Simulation summary

compound	symmetry	case	theory	remark	result	experimental value
VAsI	-	freestanding sheet	PBEsol	-	net magnetic moment μ 0.33 Bohr magnetons per atom	-
hafnium silicate	F-43m	-	HSE06@PBE	-	calculated bandgap 6.36 eV	HfSiO4 (amorphous): band gap 6.0 eV
TiO2	Fd-3m	+2.25% biaxial strain in the (001) plane	PET-OMAD-S (machine-learned potential)	-	strain energy per atom 4.553 meV/atom; mean in-plane stress σ∥ (positive = tensile) 1.357 GPa	-
lithium tantalum oxide (Li7TaO6)	R3	-0.5% uniaxial strain along [0001]	LDA	-	lattice constant a 5.453 Å; unit cell dimension c 14.34 Å; theoretical density 4.392 g/cm³; mean nearest-neighbor separation 1.886 Å; d_min(O–first shell) 1.827 Å; longest center-to-vertex distance in the O coordination polyhedron 2.048 Å	-
In2PAs	Pmn2_1	-	PBEsol	-	E_form -0.19 eV/atom	-
intermetallic Fe2HgCd	Fm-3m	-	AM05	not the ground state	net magnetic moment μ 0.00 Bohr magnetons per atom	-
tantalum phosphide	I4_1md	-2.4% uniaxial strain along [100], other dimensions held	r2SCAN	-	mean nearest-neighbor separation 2.507 Å; d_min(Ta–first shell) 2.502 Å; longest center-to-vertex distance in the Ta coordination polyhedron 2.515 Å	-
Hf2Zr6Co3Ni	C222	-	PBE	-	net magnetic moment μ 0.00 Bohr magnetons per atom	-